First-principles data

Formula  Space group  System  Functional  Remark  Result
clean c-TaN(100) with a distorted structure  -  Cl atom (in ClMoO2; bonded to Mo) of the adsorbed product of the step MoO2Cl2 → MoO2Cl* + Cl*, coverage = 0.65/nm2  r2SCAN on r2SCAN+rVV10 geometries  the thin slab distorts; the surface is metastable, as it has a lower form; the program warned about the relaxation's electronic state; the product may have lower forms  initial-state Bader charge of Cl (no core hole) -0.54 e; Bader charge on core-ionised Cl, counting the hole's positive charge 0.02 e; gain in QTAIM electron population of the adsorbate due to the core hole (exaggerates the charge transfer) 0.79
α-alumina  R-3c, #167  carbon substituting for aluminum, total magnetic moment 1 μB for q = -2 and 2 μB for q = -3  HISS  one charge is never the lowest (negative U); the spin is unsure  configuration coordinate displacement ΔQ for the -2/-3 transition 2.25 amu^½ Å; largest single-atom relaxation between charge states -2 and -3 0.36 Å
amorphous In-Zn oxide (In:Zn = 5:1)  -  Zn atom (neighbours O at 1.93, 2.02 and 2.08 Å; H at 1.73 Å; nearest metal In at 3.09 Å; 1.73 Å from the defect) at an O vacancy holding one H (charge +1; as H on metal; the missing O was bonded to 2 In and 2 Zn; nearest metals Zn at 1.9 Å, In at 2.2 Å, In at 2.3 Å, Zn at 2.7 Å and In at 3.8 Å)  LAK ΔSCF on r2SCAN geometries  not checked against measurements; a learned potential made the glass; without the cell's charged background, about 0.2 eV higher per unit of positive charge  XPS chemical shift ΔEb of the Zn 2p level relative to its mean in the defect-free film 0.31 eV
HZO (HfZrO4)  Pc, #7  complex formed by lanthanum substituting for zirconium and tungsten substituting for hafnium, ferroelectric orthorhombic phase with alternating (001) planes of Hf and Zr, q = +1  r2SCAN  such values missed their lab check  initial-state ΔBE(O 1s) vs. defect-free crystal (single atom at r = 3.1 Å from defect center) 0.19 eV; initial-state ΔBE(O 1s) vs. defect-free crystal (single atom at r = 3.2 Å from defect center) -0.19 eV; initial-state ΔBE(O 1s) vs. defect-free crystal (single atom at r = 3.4 Å from defect center) 0.29 eV; initial-state ΔBE(O 1s) vs. defect-free crystal (single atom at r = 3.5 Å from defect center) -0.14 eV; initial-state O 1s core-level binding-energy shift relative to the perfect crystal (single atom 3.7 Å from the defect center, lower value of the 2 inequivalent sites at that distance) 0.45 eV; initial-state ΔEB(O 1s) w.r.t. perfect crystal (one atom at r = 3.7 Å from defect center, higher-valued of 2 site types at this r) 1.06 eV
bare GaN(10-10)  -  C atom (in C8H13Pt; bonded to H, 2 C and Pt; one of 2 alike) of reacted Pt(MeCp)Me3 (split into C8H13Pt (on Ga and N) and CH3 (on Ga)), coverage 1.01 per nm²  HSE06 ΔSCF on r2SCAN+rVV10 geometries  not checked against measurements; other products may be lower  core-level C 1s binding-energy shift (relative to C bonded to H, 2 C and Pt in gaseous Pt(MeCp)Me3, a mean over 4 such atoms) -0.37 eV
α-quartz SiO2(10-10) covered with vicinal silanols at a density of 7.6 nm⁻²  -  band of the bend of OH bonded to Si (mixed with the Si-O stretch of OH bonded to Si; the higher in wavenumber of 2 such; one mode per cell) at the reacting site after the step O-H* + HfCl4 → O-HfCl3* + HCl, in-plane cell area of 1.3 nm²  rev-vdW-DF2  such values missed their lab check in r2SCAN+rVV10; the product may have lower forms  ω_harm 1060 cm^-1
amorphous In-Zn mixed oxide with a molar In-to-Zn ratio of 1:5  -  In atom (bonded to 6 O; 3.66 Å from the defect) at interstitial H (charge -1; as a hydroxyl; nearest metals Zn at 2.3 Å, Zn at 2.3 Å, Zn at 2.6 Å, In at 2.6 Å and In at 2.6 Å)  r2SCAN  not checked against measurements; a learned potential made the glass; metals trap two of the electrons, and in HSE06 such forms are almost never as stable as charge +1; without the cell's charged background, about 0.2 eV higher per unit of positive charge; with the core hole its sign may differ  In 1s binding energy shift without final-state effects, relative to the In average in the defect-free film -0.06 eV; In 1s binding energy shift without final-state effects, relative to the same atom in the absence of the defect -0.29 eV
reaction Cu(CH3N(CH3)CH2C(CH3)O)(dmap)* → Cu(dmap)* + CH3N(CH3)CH2C(CH3)O* on Al/Cu-terminated θ-CuAl2(101)  -  dmap: 1-dimethylamino-2-propoxide  r2SCAN+rVV10//rev-vdW-DF2  the same calculation in rev-vdW-DF2 missed its lab check; a bond is so stretched that an adsorbate may be little more than its pieces  reaction barrier measured from the adsorbed reactant 0.26 eV